Simulation summary

HSE06@PBE predicts that a two-dimensional crystal of WMoS₄ has a calculated band gap of 2.39 eV.
PET-OMAD-S+D3(BJ) (machine-learned potential) predicts that monoclinic MgZnO₂ (Cm) (under biaxial strain of +1.5% in the (001) plane, other dimensions fixed) has an energy relative to the unstrained cell of 4.710 meV/atom and a mean in-plane stress, positive in tension of 4.194 GPa.
PET-MAD-S 1.6 (machine-learned potential) predicts that orthorhombic KCu₂TaSe₄ (Ama2) ((010) in-plane biaxial strain of +1%) has an energy relative to the unstrained cell of 0.850 meV/atom and a mean in-plane stress, positive in tension of 0.490 GPa.
SCAN predicts that K2PdF4 (I4/mmm) (-3% biaxial strain in the (001) plane) has a density of states within about 0.2 eV of the Fermi level of 0.264 states/eV per atom.